Calculated properties

With DFT-r2SCAN, we obtain for orthorhombic CaSc₂O₄ (Pnma, No. 62) a Sc–O nearest-neighbor distance of 2.06 Å and a Ca–O nearest-neighbor distance of 2.41 Å. Calculations on a dilute Mo impurity in cubic Mn₃IrGe (P2₁3, No. 198) with DFT-r2SCAN (remark: it replaces Mn) yield a dissolution energy at saturation of 0.64 eV, a solute relaxation volume of 0.9 Å³ per solute atom and a solute magnetic moment of 0.2 Bohr magnetons.